Simulation summary

Mo₂C(010) (Pbcn) covered by YNi₂(110) (Fd-3m); r²SCAN+rVV10; interface separation energy: 4.13 J/m2; shortest interfacial contact distance: 1.88 Å; contact potential difference Φ(YNi₂) − Φ(Mo₂C): -0.396 eV